First-principles data

At the HSE06-D3(BJ)//r²SCAN+rVV10 level, a neutral S atom on Si's site in 2×2 adatom structure of clean Si(111) (1.54 nm² simulation cell) (remark: r2SCAN+rVV10 missed its lab check; includes a rearrangement of the surface; its electronic state is in doubt; the dopant has lost some of that site's bonds) shows a segregation energy from the sixth atomic layer to an adatom site, negative if favourable of -1.89 eV.